1. 2H-SiC (P6₃mc, no. 186), [1-100] axis strained by -3%, remaining dimensions unchanged: PBE static dielectric constant 10.4; vs experimental value: unstrained SiC (4H, P63mc): static permittivity = 10
2. PtRhO₄ (Cmmm, no. 65): SevenNet-0 (machine-learned potential) (remark: without LO-TO splitting) highest zone-center phonon 684 cm⁻¹
3. BiBaLi (P-62m, no. 189), -1% axial strain in the [0001] direction: PBE lattice constant a 8.418 Å, lattice constant c 5.026 Å, density 5.706 g/cm³, mean distance to the nearest neighbour 3.336 Å, shortest distance from Bi to its first shell of neighbours 3.202 Å, longest distance from Bi to its first shell of neighbours 3.558 Å
4. Sc₂ZnO₄ (Fd-3m, no. 227): PBEsol static dielectric constant 16.8
5. GeSi₂O₆ (C222, no. 21), (001) biaxial strain, ε = +2.25%: PBE volume 15.1 Å³ per atom
6. Re₄S₅SeTe₂ (P3m1, no. 156): PBE theoretical band gap 0.00 eV
7. PdCo₃Fe₄ (P4/mmm, no. 123), ordering with P4/mmm symmetry, 50% of pairs unlike: PBEsol magnetic moment 2.03 μB per atom
8. TiZrPb₂O₆ (Pmm2, no. 25), relaxed from Pm: PBE (remark: without LO-TO splitting) highest zone-center phonon 718 cm⁻¹